Simulation summary

ordered HgS0.5Se0.5 (space group Amm2) / LDA (remark: doubtful: it relaxed to a cell whose proportions differ from the given one's by over 8%) / mean atomic volume 20.7 Å3/atom
TiVO4 (space group P-42_1m) / CHGNet 0.3.0 (machine-learned potential) / mean atomic volume 10.5 Å3/atom